DFT results

* Na2Sr2Ag15 (space group No. 166): r2SCAN, from the optical spectrum Drude plasma frequency 5.73 eV
* HfSBr (space group No. 160), wavelength: 633, thickness: 10: r2SCAN, from the optical spectrum Drude plasma frequency 2.70 eV
* MoNiP (space group P-62m): r2SCAN, from the optical spectrum Drude plasma frequency 2.63 eV
* antiperovskite Ti3TlN: r2SCAN, from the optical spectrum Drude plasma frequency 1.08 eV
* Cr5SiB2 (space group No. 140), wavelength: 350, thickness: 10: PBEsol, from the optical spectrum Drude plasma frequency 3.79 eV
* W5Si3 (space group No. 140): r2SCAN, from the optical spectrum Drude plasma frequency 3.67 eV
* In3Te (space group No. 166): r2SCAN+rVV10, from the optical spectrum Drude plasma frequency 6.16 eV
* TmFe5B2 (space group No. 71): r2SCAN, from the optical spectrum Drude plasma frequency 4.23 eV
* Hf9W4Se (space group No. 194): r2SCAN, from the optical spectrum Drude plasma frequency 2.08 eV
* Ni3ZnSi2 (space group No. 1): r2SCAN, from the optical spectrum Drude plasma frequency 3.40 eV
* Pd6CuTe (space group No. 225): r2SCAN, from the optical spectrum Drude plasma frequency 3.76 eV
* Zr3O (space group R32): r2SCAN, from the optical spectrum Drude plasma frequency 1.70 eV